DFT results

porous organosilicate glass (SiCOH) with a CH3:Si ratio of 2:3 (Si$_{27}$C$_{18}$O$_{45}$H$_{54}$ model), reaction Si-O + HCl → Si-Cl + H-O of one molecule with one Si-O bond, at one 1.63 Å bond picked for a low transition state, with the attacked Si bonded to 3 O and 1 C, and the leaving O to 2 Si at an angle of 144° to the bond by r2SCAN+rVV10 (remark: not checked against measurements; the glass is a bond-switching model) -> energy of the molecule beside the bond before it reacts (relative to the free gas and the empty glass) -0.34 eV